Computed values

Compound & Space group & Case & Method & Remark & Result \\
\hline
Heusler ZrNi2Al & - & - & SCAN & - & DOS within ~0.2 eV of EF 0.745 states/eV per atom; average band velocity magnitude at EF 3.664 10⁵ m/s \\
Sc3AlC & Pm-3m, No. 221 & lattice fixed to that of Ti3AlC & LAK & doubtful & DOS within ~0.2 eV of EF 0.114 states/eV per atom \\